DFT results

formula  system  theory  remark  energy of reaction with all species adsorbed separately [eV]
Ru(CO)2(a) → Ru(CO)(a) + CO(a) on oxygen-precovered ruthenium (0001) at 11.8 O nm⁻²  1.02 nm² cell  optB88-vdW//rev-vdW-DF2  this method puts whole depositions too far uphill  -0.16
reaction Mo(CH2CHCH2)Cp(CO)2* + O* → Mo(CH2CCH2)Cp(CO)2* + OH* on Mo(111)  -  r2SCAN+rVV10//rev-vdW-DF2  this method puts whole depositions too far uphill  -0.83